{"compound": "NiV", "space_group": "Pm-3m", "method": "LDA", "remark": "doubtful; without LO-TO splitting", "ω_max(Γ) [cm-1]": 146}
{"compound": "InAl5", "space_group": "P4/mmm", "method": "PET-OMAD-S (machine-learned potential)", "ΔEf [eV/atom]": 0.07}
{"compound": "Au2In2SnSb", "space_group": "P-4m2", "method": "GGA-PBEsol", "incompressibility [GPa]": 75}
{"compound": "orthorhombic MgGeN2", "space_group": "Pna21", "method": "rev-vdW-DF2", "remark": "doubtful: it includes the strain energy of another functional's geometry", "ΔEf [eV/atom]": -0.73}
{"compound": "NbZrGe2As2", "space_group": "P4mm", "system": "lattice fixed to that of HfZrGe2As2", "method": "OFR2", "N(E) within ~0.2 eV of EF [states/eV per atom]": 0.269}
{"compound": "Co2Cu2Al", "space_group": "I4/mmm", "method": "GGA-PBEsol", "C13 [GPa]": 173.6, "C33 [GPa]": 207.1, "C44 [GPa]": 147.2, "largest atomic spin magnetic moment [μ_B]": 0.650, "Voigt-Reuss-Hill Poisson ratio ν_VRH": 0.324, "polycrystalline longitudinal elastic wave velocity vl [km s⁻¹]": 5.947}
{"compound": "ordered CaSe0.8Te0.2", "space_group": "Immm", "method": "HSE", "transverse elastic wave velocity in the polycrystal [km s⁻¹]": 2.883, "ΘD (elastic) [K]": 314.9}
{"compound": "LiInP", "space_group": "P-3m1", "method": "PET-OMat-S (machine-learned potential)", "incompressibility [GPa]": 46}